Computed values

| Crystal | Space group | Method | Remark | Result |
|---|---|---|---|---|
| Mo2 Se10 Sn3 | C2/m | DFT (LDA) | - | calculated energy band gap 0.0 eV |
| Co4 Ge3 Ti1 | I4/mmm | optB88-vdW | doubtful: it includes the strain energy of another functional's geometry | formation energy from the elements -0.2 eV per atom |
| NiAgSn2 | P21/m | HSE12 | - | calculated energy band gap 0.0 eV |
| Al1 C2 In1 Nb4 | P-6m2 | PET-OMat-S (machine-learned potential) | - | formation energy from the elements -0.5 eV per atom |